Calculated properties

* amorphous SiO<sub>2</sub> surface with an OH density of 4.1 nm⁻², reaction O-[C3H9Si]* + Cu(dmap)2 → O-Cu(dmap)* + [C3H9Si]dmap (Cu(dmap)2 = bis(1-dimethylamino-2-propoxo)copper) at a full inhibitor layer of (dimethylamino)trimethylsilane (bound by SiMe3(NMe2) + H* → SiC3H9* + C2H7N; 2.8 per nm²), less one molecule per cell,, 1.45 nm² surface unit cell: ωB97M-V//r2SCAN+rVV10 (remark: not checked against measurements; one patch of a glass that a learned potential made; the slab has a lower form) E(adsorbed products) − E(separated reactants) 0.01 eV, overall energy change of reaction from isolated reactants to isolated products 0.69 eV
* bare TiN(100), reaction Ru(cymene)(chd) → Ru(chd)* + cymene* (Ru(cymene)(chd) = (1,3-cyclohexadiene)(p-cymene)ruthenium) at a full inhibitor layer of acetylacetone (enol) (bound by Hacac → C5H7O2* + ½ H2; 3.4 per nm²), 1.78 nm² cell, gas at 10 Pa: transition-state theory on optB88-vdW//r2SCAN+rVV10 (remark: not checked against measurements; a structure isn't fully relaxed; a surface atom is drawn up, over an unknown barrier; from a constrained structure, not a true saddle; its electronic state is in doubt; the final products' energy is unknown; the top may be a constrained point on the way into the layer; with estimated vibrations) log10 of net reaction events per site per second at 150 °C, disregarding competing reactions -80.8, log10 of net reaction events per site per second at 250 °C, disregarding competing reactions -65.8, log10 of net reaction events per site per second at 350 °C, disregarding competing reactions -55.6
* a-MoO<sub>3</sub> surface (4.1 OH nm⁻²) representing the native oxide of molybdenum, reaction [C4H9O3P]H* + Ru(EtCp)2 → [C4H9O3P]Ru(EtCp)* + EtCpH (Ru(EtCp)2 = bis(ethylcyclopentadienyl)ruthenium) at a full inhibitor layer of butylphosphonic acid (bound by BuPO3H2 + OH* → PC4H10O3* + H2O; 3.4 per nm²), 1.46 nm² surface unit cell, gas-phase pressure of 10 Pa: transition-state theory on HSE06-D3(BJ)//r2SCAN+rVV10 (remark: not checked against measurements; its electronic state is in doubt; may be too low, as electrons probably enter the slab's coarsely sampled conduction band; one patch of a glass that a learned potential made; with estimated vibrations) Arrhenius activation energy of the surface reaction starting from the adsorbed state at 250 °C 2.51 eV, log10 of the rate constant from the adsorbed state in s⁻¹ at 250 °C -10.3, log10 of the one-way (forward) rate per site in s⁻¹ at 250 °C, with no reverse reaction -20.5
* wurtzite-type CoO(0001) surface with a bridging OH coverage of 5.7 nm⁻² (model of the native oxide of Co), reaction O-H* + Hf(NMe2)4 → O-Hf(NMe2)3* + HNMe2 (Hf(NMe2)4 = tetrakis(dimethylamido)hafnium) at a full inhibitor layer of (dimethylamino)trimethylsilane (bound by SiMe3(NMe2) + H* → SiC3H9* + C2H7N; 2.8 per nm²), less one molecule per cell,, 1.40 nm² surface unit cell, gas-phase pressure of 10 Pa: transition-state theory on optB88-vdW//r2SCAN+rVV10 (remark: not checked against measurements; this method nearly closes the oxide's gap; with estimated vibrations) Arrhenius activation energy of the surface reaction starting from the adsorbed state at 250 °C 0.05 eV, log10 of the rate constant from the adsorbed state in s⁻¹ at 250 °C 12.6, log10 of the reverse rate constant in s⁻¹ at 250 °C 4.7, decadic logarithm of the reaction probability per incident molecule at 250 °C -5.6
* bare Cu(111) slab, tris(acetylacetonato)ruthenium adsorbed, 1.48 nm² surface unit cell: RPBE//r2SCAN+rVV10 (remark: not checked against measurements; a lower, reacted state exists) molecular adsorption energy (negative if bound) 2.64 eV
* a-Si<sub>2</sub>N<sub>2</sub>O surface with 1.7 NH<sub>2</sub> nm⁻², 3.4 OH nm⁻² and 3.4 NH nm⁻², reaction O-[C3H9Si]* + Ru(EtCp)2 → O-Ru(EtCp)* + [C3H9Si]EtCp (Ru(EtCp)2 = bis(ethylcyclopentadienyl)ruthenium) at a full inhibitor layer of (dimethylamino)trimethylsilane (bound by SiMe3(NMe2) + H* → SiC3H9* + C2H7N; 2.5 per nm²), 1.18 nm² surface unit cell, gas-phase pressure of 10 Pa: transition-state theory on rev-vdW-DF2//r2SCAN+rVV10 (remark: not checked against measurements; from a constrained structure, not a true saddle; its edge-sharing tetrahedra may be unusually reactive; one patch of a glass that a learned potential made; the slab has a lower form; with estimated vibrations) log10 of the rate constant from the adsorbed state in s⁻¹ at 250 °C -39.1
* bare W(110) slab, reaction [C4H9S]* + AlMe3 → Me* + [C4H9S]AlMe2* (AlMe3 = trimethylaluminium) at a full inhibitor layer of butanethiol (bound by BuSH → C4H9S* + ½ H2; 6.1 per nm²), less one molecule per cell,, 1.48 nm² surface unit cell, gas-phase pressure of 10 Pa: transition-state theory on r2SCAN+rVV10 (remark: not checked against measurements; from a constrained structure, not a true saddle; the reference layer relaxed to a lower form; the true top may be higher; with estimated vibrations) log10 of the frequency factor for reaction of the adsorbed molecule in s⁻¹ at 250 °C 9.7
* unpassivated (111)-oriented CoSi<sub>2</sub> with a terminal Si-Co-Si trilayer, HfCl4 adsorbed on a full inhibitor layer of butanethiol (bound by BuSH → C4H9S* + H*; 3.6 per nm²), less one molecule per cell,, 1.10 nm² surface unit cell, gas-phase pressure of 10 Pa: transition-state theory on rev-vdW-DF2//r2SCAN+rVV10 (remark: not checked against measurements; with estimated vibrations) log10 of the equilibrium fractional coverage by the intact molecule at 250 °C, ignoring reactions -8.0
* hydroxylated hexagonal La2O3(0001), with 10.0 OH per nm², tricarbonyl(trimethylenemethane)ruthenium adsorbed on a full inhibitor layer of aniline (bound by aniline + OH* → C6H6N* + H2O; 3.3 per nm²), less one molecule per cell,, 1.20 nm² cell, gas at 10 Pa: transition-state theory on r2SCAN+rVV10 (remark: not checked against measurements; the slab has a lower form; the surface has many forms, and lower ones may exist; with estimated vibrations) log10 of the equilibrium fractional coverage by the intact molecule at 250 °C, ignoring reactions -6.7
* bare Ru(0001) slab, reaction [C4H9S]* + Ru(acac)2(CO)2 → [C4H9S]Ru(acac)2(CO)* + CO (Ru(acac)2(CO)2 = bis(acetylacetonato)dicarbonylruthenium) at a full inhibitor layer of butanethiol (bound by BuSH → C4H9S* + ½ H2; 5.7 per nm²), less one molecule per cell,, 1.57 nm² surface unit cell, gas-phase pressure of 10 Pa: transition-state theory on r2SCAN+rVV10 (remark: not checked against measurements; from a constrained structure, not a true saddle; the final products' energy is unknown; with estimated vibrations) log10 of net reaction events per site per second at 150 °C, disregarding competing reactions -50.2, log10 of net reaction events per site per second at 250 °C, disregarding competing reactions -41.3, log10 of net reaction events per site per second at 350 °C, disregarding competing reactions -35.2
* bare C54-TiSi<sub>2</sub>(001) slab, reaction Mo(PhEt)2 → C16H19Mo* + H* (by C-H scission; Mo(PhEt)2 = bis(ethylbenzene)molybdenum), 1.57 nm² surface unit cell, gas-phase pressure of 10 Pa: transition-state theory on rev-vdW-DF2//r2SCAN+rVV10 (remark: this method missed its lab check on sticking probabilities; a higher saddle may lie on the way; crowded by its periodic images; the slab has a lower form) log10 of the reverse rate constant in s⁻¹ at 250 °C 7.6
* amorphous HfO<sub>2</sub> surface with an OH density of 6.7 nm⁻², reaction C2H5S* + H2O → EtSH + OH* at a full inhibitor layer of ethanethiol (bound by EtSH + OH* → C2H5S* + H2O; 3.3 per nm²), 1.19 nm² surface unit cell, gas-phase pressure of 10 Pa: transition-state theory on HSE06-D3(BJ)//r2SCAN+rVV10 (remark: r2SCAN+rVV10 missed its lab check on layers' densities and losses; one patch of a glass that a learned potential made; the reference surface relaxed to a lower form; the saddle may be that of another motion) Arrhenius activation energy of the surface reaction starting from the adsorbed state at 250 °C 0.60 eV, log10 of the rate constant from the adsorbed state in s⁻¹ at 250 °C 5.7, log10 of the reverse rate constant in s⁻¹ at 250 °C 6.7, decadic logarithm of the reaction probability per incident molecule at 250 °C -5.6